Calculated properties

gas-phase reaction CH3C(CH2)NC(CH3)NC(CH3)CH3 → CH3C(CH2)NCNC(CH3)CH3 + CH3
functional: a collision-limit estimate on CCSD(T)//PBE0-D3(BJ) with Lindemann falloff
remark: not checked against measurements
common logarithm of an upper bound to k in s⁻¹ at 300 °C, N2 bath gas at 100 Pa: -12.6